1. Sc2V3O8 (P-1), (010) surface, ending in O over O and ScV, from the bulk band edges: r2SCAN+U electron affinity (EA) 3.42 eV